First-principles data

1. gas-phase dissociative ionization e⁻ + GaHEt → GaH + C2H5⁺ + 2 e⁻: ωB97M-V//ωB97X-D3(BJ) (remark: not checked against measurements) 0 K thermochemical threshold energy 9.21 eV
2. gaseous RuI(CO), name: carbonyliodoruthenium: r²SCAN-D4//ωB97X-D3(BJ) (remark: a ground state's spin is unsure) electronic energy difference E(doublet) − E(quartet) 0.01 eV